Computed values

alpha-quartz SiO2 in P3221, C on O's site next to interstitial F, charge 0, spin 1/2, about C1 symmetry, nucleus: O with 2 Si at 1.61 to 1.62 Å, 2.74 Å from the atom with the most spin
functional: HSE06
net p spin on the atom (in its PAW sphere): 0.009 electrons